{"formula": "YBi2", "sg": "Cmcm", "xc": "PET-OMat-S (machine-learned potential)", "remark": "without LO-TO splitting", "top zone-centre optical mode [1/cm]": 124}